Calculated properties

Task: estimate the r²SCAN result for AlCo2Ta (space group Fm-3m).
Answer: shear modulus of elasticity 121 GPa and Young's modulus E 305 GPa